crystal & functional & remark & formation energy with Ir(s), HF(g) and H₂(g) as reference states [eV] \\
\hline
IrF/Ir(100) adsorption system & r²SCAN+rVV10//rev-vdW-DF2 & the same calculation in rev-vdW-DF2 missed its lab check & -0.25 \\